Computed values

At the DFT-r2SCAN level, Ca$_2$Mg$_6$Zn (C2/m) shows an absorption cross section per unit volume of a small sphere in water from 400 to 700 nm of 19 μm²/μm³ and an absorption cross section per unit volume of a small sphere in water from 700 to 1350 nm of 2.5 μm²/μm³.

At the r²SCAN+rVV10 level, Rb$_7$H$_5$S (Cmcm) shows a volume per atom of 28.7 Å^3/atom.